First-principles data

Formula  Space group  Case  Method  Remark  Result
ScRhCu2  No. 123  -  r²SCAN+rVV10  -  density of states within about 0.4 eV of the Fermi level 0.204 states/eV per atom
TiCo2NiSi5  No. 156  Mn substituting for Ti (MnTi), 1 out of 4  LDA  -  density of states within about 0.4 eV of the Fermi level 0.381 states/eV per atom; spin polarisation near the Fermi level 0.90 %; net spin moment of the cell 0.439 μB; largest spin moment on one atom 0.585 μB
Sc5O2  No. 2  neutral Sc-site vacancy (VSc) (site 3 of 3), 28-atom simulation cell  r²SCAN  -  density of states within about 0.4 eV of the Fermi level 0.945 states/eV per atom
RhCo3Al4  No. 123  Ni substituting for Rh (NiRh), 1 out of 4  r²SCAN  doubtful  density of states within about 0.4 eV of the Fermi level 0.299 states/eV per atom; spin polarisation near the Fermi level 22.34 %; net spin moment of the cell 1.317 μB; largest spin moment on one atom 0.624 μB
Co7Ni2Cu  No. 156  Ru substituting for Co (RuCo) (site 4 of 7), 14.3% Ru substitution  GGA-PBEsol  -  density of states within about 0.4 eV of the Fermi level 1.059 states/eV per atom; spin polarisation near the Fermi level -42.37 %; net spin moment of the cell 10.42 μB; largest spin moment on one atom 1.702 μB
Ta4Cu3  No. 191  -  LDA  -  density of states within about 0.4 eV of the Fermi level 0.784 states/eV per atom
W3TaNb2Pt6  C2/m  -  r²SCAN  -  density of states within about 0.4 eV of the Fermi level 0.629 states/eV per atom; energy of mixing from WNbPt2 and WTaPt2 in the Cmmm structure -0.685 meV/atom
Zr3Ti4N7  R-3m  C substituting for N (site 4 of 4), 14.3% C  r²SCAN  -  density of states within about 0.4 eV of the Fermi level 0.358 states/eV per atom
AuSnBi2  No. 129  Sb substituting for Bi (SbBi) (5-fold site), 1 out of 16  GGA-PBEsol  -  density of states within about 0.4 eV of the Fermi level 0.544 states/eV per atom
Ti4ZnInN2  No. 187  S substituting for N (SN), 1 out of 8  GGA-PBEsol  -  density of states within about 0.4 eV of the Fermi level 0.497 states/eV per atom
Hf3MnIr2  No. 123  -  HSE03  -  density of states within about 0.4 eV of the Fermi level 0.353 states/eV per atom
Ca4Cu  No. 114  Zn substituting for Cu (ZnCu), 12.5% Zn substitution  HISS  -  density of states within about 0.4 eV of the Fermi level 0.750 states/eV per atom
Sc4Ni2ZnGa  R-3m  -  HSE12  -  density of states within about 0.4 eV of the Fermi level 0.477 states/eV per atom
RuNiAl12  Amm2  neutral Al vacancy (next to 9 Al and 2 Ni), 28-atom cell  r²SCAN-L  -  density of states within about 0.4 eV of the Fermi level 0.341 states/eV per atom
Rh2ZnIn5  No. 84  neutral C interstitial (C_i), 32-atom simulation cell  r²SCAN  -  density of states within about 0.4 eV of the Fermi level 0.276 states/eV per atom
CoSnPb  No. 127  -  HSE  -  density of states within about 0.4 eV of the Fermi level 0.426 states/eV per atom
Pd3Bi2S2  No. 199  neutral Pd-site vacancy (VPd), 28-atom simulation cell  LDA  -  density of states within about 0.4 eV of the Fermi level 0.312 states/eV per atom
TiIrSi  No. 62  Cr substituting for Ti (CrTi), 1 out of 8  HSEsol  doubtful: the cells may be in different spin or electronic states, so their differences needn't come from the stated change  density of states within about 0.4 eV of the Fermi level 0.324 states/eV per atom
Pd3In  No. 221  Nb substituting for In (NbIn), 1 out of 8  HSE03  -  density of states within about 0.4 eV of the Fermi level 0.462 states/eV per atom
B2 CoGa  No. 221  -  HISS  -  density of states within about 0.4 eV of the Fermi level 0.289 states/eV per atom
CaMo2O4  No. 63  neutral Ca-site vacancy (VCa), 42-atom simulation cell  OFR2  -  density of states within about 0.4 eV of the Fermi level 0.291 states/eV per atom
A15 V3Co  -  W substituting for Co (W_Co), 1 out of 8  GGA-PBEsol  -  density of states within about 0.4 eV of the Fermi level 0.990 states/eV per atom
SrCuFeCoF8  No. 35  -  GGA-PBEsol  doubtful  density of states within about 0.4 eV of the Fermi level 0.675 states/eV per atom
ordered CuGa0.5Al1.5  No. 115  -  LDA  doubtful  density of states within about 0.4 eV of the Fermi level 0.310 states/eV per atom
Hf4GePN2  No. 187  neutral He interstitial (He_i), 32-atom simulation cell  LDA  -  density of states within about 0.4 eV of the Fermi level 0.325 states/eV per atom
Ti4Ni4Ge3Si5  No. 6  Pt substituting for Ni (PtNi) (site 1 of 4), 1 out of 8  vdW-DF2  -  density of states within about 0.4 eV of the Fermi level 0.674 states/eV per atom
ordered Zr0.5Ti0.5Se2  No. 10  -  rev-vdW-DF2  -  density of states within about 0.4 eV of the Fermi level 0.272 states/eV per atom
MgZrCo  No. 63  neutral Co-site vacancy (VCo), 36-atom simulation cell  r²SCAN  -  density of states within about 0.4 eV of the Fermi level 0.692 states/eV per atom
W6Mo  No. 69  -  r²SCAN  -  density of states within about 0.4 eV of the Fermi level 0.470 states/eV per atom
Mn3Fe8Si5  Pm-3m  -  GGA-PBEsol  -  density of states within about 0.4 eV of the Fermi level 0.673 states/eV per atom; spin polarisation near the Fermi level 80.24 %; shear modulus (Hill average) 120.8 GPa; Young's modulus (Hill average) 314.5 GPa; elastic constant C11 350.5 GPa; elastic constant C12 220.9 GPa
CaAu5  No. 191  Pd substituting for Au (PdAu) (8-fold site), 1 out of 30  r²SCAN  doubtful  density of states within about 0.4 eV of the Fermi level 0.327 states/eV per atom
Ir3Ni5  No. 65  neutral Ir-site vacancy (VIr) (next to 2 Ir and 10 Ni), 32-atom simulation cell  r²SCAN  -  density of states within about 0.4 eV of the Fermi level 1.475 states/eV per atom